## amorphous InGaZnO4 (cooled at 3 K/ps), O atom (bonded to 1 In and 3 Zn; 3.43 Å from the defect) at interstitial H (charge -1; as a hydroxyl; nearest metals Zn at 2.3 Å, Zn at 2.6 Å, Zn at 2.6 Å, In at 2.7 Å and Zn at 2.9 Å)
LAK on r2SCAN geometries results
remark: such values missed their lab check; a learned potential made the glass; metals trap two of the electrons, and in HSE06 such forms are almost never as stable as charge +1; includes a lasting rearrangement of the glass
¹⁷O quadrupolar coupling constant C_Q: 3.00 MHz